r²SCAN predicts that RbSc(SeO₄)₂ in P-3 has a formation energy from the elements of -1.65 eV per atom.
PBE predicts that SrZnB₂O₅ in C222₁ has a formation energy from the elements of -2.41 eV per atom.
HSE06 gives Sr₃Lu₄O₉ in C2/m a formation energy from the elements of -3.30 eV per atom.
r²SCAN predicts that Ba₂ScUO₆ in Fm-3m has a formation energy from the elements of -3.58 eV per atom.